Computed values

* C24H42As2Br2Pd (space group P-1): r2SCAN+rVV10 formation energy -0.09 eV per atom